First-principles data

According to DFT-PBEsol, the (151) TiTaB3 surface (Cmcm) has a surface energy σ of 3.58 J m-2.
At the DFT-r2SCAN level, the (010) La2Y5Hf6N15 surface (Cm) shows a surface energy σ of 2.14 J m-2.
According to DFT-r2SCAN, the (112) ZrMo2O8 surface (P4/nnc) has a surface energy σ of 0.39 J m-2.
According to DFT-r2SCAN, the (010) surface of TiTaFeCoAs2 (Pmm2) (no spin) (remark: may be polar) has a surface energy σ of 2.18 J m-2.
At the r²SCAN+rVV10 level, the (011) KCuSnTe2 surface (Pnma) shows a surface energy σ of 0.30 J m-2.
According to r²SCAN+rVV10, the (331) PdGe4O4 surface (F-43m) has a surface energy σ of 0.35 J m-2.
According to DFT-r2SCAN, the (111) Co2TiGa surface (Fm-3m) has a surface energy σ of 2.67 J m-2.
At the r²SCAN+rVV10 level, the (316) Na3In2AlTe6 surface (I-42d) shows a surface energy σ of 0.42 J m-2.
According to DFT-r2SCAN, the (001) ScMnCo surface (Imma) has a surface energy σ of 1.89 J m-2.
According to DFT-r2SCAN, the (210) surface of ZrIrSi (Pnma) has a surface energy σ of 2.16 J m-2.
At the DFT-r2SCAN level, the (0001) surface of Tl3Nd3WO12 (R3) shows a surface energy σ of 0.63 J m-2.
At the DFT-PBEsol level, the (210) Hf2TaSi2 surface (P4/mbm) shows a surface energy σ of 2.75 J m-2.
At the DFT-r2SCAN level, the (103) Ir3PtZnGa3 surface (P4mm) shows a surface energy σ of 1.38 J m-2.
At the r²SCAN+rVV10 level, the (001) Sr2La5O3N4 surface (I4/mmm) shows a surface energy σ of 0.72 J m-2.
According to DFT-r2SCAN, the (210) surface of PtO2 (Pa-3) has a surface energy σ of 1.85 J m-2.
At the DFT-r2SCAN level, the (010) surface of Y2S3 (Fddd) shows a surface energy σ of 0.55 J m-2.
According to r²SCAN+rVV10, the (110) Al7As3P2S3 surface (Pmc21) has a surface energy σ of 0.79 J m-2.
According to r²SCAN+rVV10, the (151) surface of Mg4ZnO5 (C2/m) has a surface energy σ of 1.22 J m-2.
At the DFT-r2SCAN level, the (22-1) TlAg2Zn2(AsO4)3 surface (C2/c) shows a surface energy σ of 0.64 J m-2.
At the DFT-r2SCAN level, the (331) NiAl7 surface (Fm-3m) (NM calculation) shows a surface energy σ of 1.05 J m-2.
At the DFT-r2SCAN level, the (10-14) surface of CeThO4 (P-3m1) shows a surface energy σ of 0.93 J m-2.
At the r²SCAN+rVV10 level, the (101) PbSbTeSeI surface (Pnma) shows a surface energy σ of 0.21 J m-2.
According to DFT-r2SCAN, the (101) Ni2ZnGe3 surface (C2221) (NM calculation) has a surface energy σ of 1.22 J m-2.
At the DFT-r2SCAN level, the (01-12) NaY2Al7C7 surface (P-3m1) shows a surface energy σ of 1.77 J m-2.